DFT results

| compound | system | theory | remark | ²H QCC (C_Q) [MHz] | quadrupolar asymmetry |
|---|---|---|---|---|---|
| a-InGaZnO (In:Ga:Zn = 2:1:1) | H atom (neighbours Ga at 1.61 Å (which has 3 O), Zn at 1.85 Å (3 O); nearest O at 2.78 and 2.86 Å) at an O vacancy holding one H (charge +1; as H on metal; the missing O was bonded to 1 Ga and 2 Zn; nearest metals Ga at 1.9 Å, Zn at 2.0 Å, Zn at 2.8 Å, Zn at 3.0 Å and Zn at 3.3 Å) | HSE06 on r2SCAN geometries | such values missed their lab check, which had only other elements; a learned potential made the glass | 0.075 | 0.24 |
| amorphous oxide of In and Ga in the atomic ratio 3:1 | H atom (neighbours Ga at 1.62 Å (which has 3 O), In at 2.01 Å (5 O); nearest O at 2.75 and 2.76 Å) at an O vacancy holding one H (charge +1; as H on metal; the missing O was bonded to 1 In and 2 Ga; nearest metals Ga at 1.7 Å, In at 2.2 Å, Ga at 2.4 Å, Ga at 2.7 Å and Ga at 3.5 Å) | r2SCAN | such values missed their lab check, which had only other elements; a learned potential made the glass | 0.067 | 0.35 |
| amorphous InGaZnO$_4$ with a low mass density of 5.53 g cm⁻³ | H atom (of a hydroxyl; nearest O at 0.988 and 1.79 Å; its O has Ga at 1.88 Å (which has 4 O), In at 2.18 Å (5 O)) at interstitial H (charge +1; as a hydroxyl; nearest metals Ga at 2.3 Å, In at 2.8 Å, In at 2.9 Å, In at 3.2 Å and In at 3.3 Å) | r2SCAN | such values missed their lab check, which had only other elements; a learned potential made the glass | 0.227 | 0.10 |
| amorphous oxide of In and Zn in the atomic ratio 1:3 | H atom (of a hydroxyl; nearest O at 0.989 and 1.77 Å; its O has Zn at 2.01 Å (which has 4 O), Zn at 2.23 Å (4 O), Zn at 2.32 Å (4 O), In at 2.47 Å (6 O)) at an O vacancy holding two H (charge +2; as one H on metal and a hydroxyl; the missing O was bonded to 2 In and 2 Zn; nearest metals Zn at 1.8 Å, Zn at 2.3 Å, In at 2.5 Å, In at 2.6 Å and Zn at 2.8 Å) | r2SCAN | such values missed their lab check, which had only other elements; a learned potential made the glass | 0.219 | 0.10 |
| a-InGaZnO (In:Ga:Zn = 1:1:4) | H atom (of a hydroxyl; nearest O at 0.968 and 2.75 Å; its O has Ga at 1.94 Å (which has 5 O), Zn at 2.03 Å (4 O)) at interstitial H (charge +1; as a hydroxyl; nearest metals Ga at 2.5 Å, Zn at 2.5 Å, Zn at 2.6 Å, Zn at 2.7 Å and In at 2.8 Å) | HSE06 on r2SCAN geometries | such values missed their lab check, which had only other elements; a learned potential made the glass | 0.298 | 0.06 |
| a-InGaZnO (In:Ga:Zn = 2:2:1) | H atom (neighbours Ga at 1.58 Å (which has 4 O); nearest O at 2.68 and 2.75 Å) at interstitial H (charge -1; as H on metal; nearest metals Ga at 1.6 Å, In at 2.7 Å, Zn at 2.8 Å, In at 3.1 Å and Ga at 3.5 Å) | r2SCAN | such values missed their lab check, which had only other elements; a learned potential made the glass; usually not the lowest form at this charge; includes a lasting rearrangement of the glass | 0.067 | 0.04 |
| a-InGaZnO (In:Ga:Zn = 10:1:1) | H atom (of a hydroxyl; nearest O at 1.002 and 1.64 Å; its O has In at 2.12 Å (which has 6 O), In at 2.27 Å (5 O), In at 2.31 Å (6 O)) at interstitial H (charge +1; as a hydroxyl; nearest metals In at 2.7 Å, In at 2.7 Å, In at 2.8 Å, In at 2.8 Å and In at 2.9 Å) | HSE06 on r2SCAN geometries | such values missed their lab check, which had only other elements; a learned potential made the glass | 0.188 | 0.02 |
| amorphous oxide of In and Zn in the atomic ratio 1:1 | H atom (neighbours Zn at 1.75 Å (which has 3 O), Zn at 1.82 Å (4 O), Zn at 2.17 Å (4 O); nearest O at 2.74 and 2.79 Å) at an O vacancy holding one H (charge +1; as H on metal; the missing O was bonded to 1 In and 3 Zn; nearest metals Zn at 1.9 Å, Zn at 2.0 Å, Zn at 2.2 Å, In at 2.4 Å and Zn at 3.0 Å) | LAK on r2SCAN geometries | such values missed their lab check, which had only other elements; a learned potential made the glass; the sign means little, as η is near 1 | 0.026 | 0.88 |
| a-InGaZnO (In:Ga:Zn = 1:1:2) | H atom (neighbours Zn at 1.70 Å (which has 3 O), In at 1.85 Å (5 O); nearest O at 2.60 and 2.61 Å; H at 2.23 Å) at an O vacancy holding two H (charge 0; as two H on metals; the missing O was bonded to 2 In and 2 Zn; nearest metals Zn at 2.1 Å, Zn at 2.2 Å, In at 2.2 Å, In at 2.5 Å and Zn at 3.5 Å) | HSE06 on r2SCAN geometries | such values missed their lab check, which had only other elements; a learned potential made the glass | 0.071 | 0.19 |
| amorphous oxide of Ga and Zn in the atomic ratio 1:2 | H atom (neighbours Ga at 1.52 Å (which has 3 O), Zn at 2.23 Å (4 O); nearest O at 2.11 and 2.54 Å) at interstitial H (charge -1; as H on metal; nearest metals Ga at 1.5 Å, Zn at 2.2 Å, Zn at 2.3 Å, Zn at 2.9 Å and Zn at 3.4 Å) | r2SCAN | such values missed their lab check, which had only other elements; a learned potential made the glass; usually not the lowest form at this charge | 0.079 | 0.09 |